Computed values

Ag5AuTe6 in P-1 | r2SCAN+rVV10 | volume: 26.0 Å³ per atom
ZnAl2Se2S2 in C2 | r2SCAN meta-GGA | mean Bader charge (Zn): 0.91 e | mean Bader charge (Al): 2.29 e | mean Bader charge (Se): -1.32 e | mean Bader charge (S): -1.42 e